With r²SCANh, we obtain for trigonal SrZn$_{2}$As$_{2}$ (strontium zinc arsenide) (space group No. 164) a formation enthalpy of -0.85 eV/atom.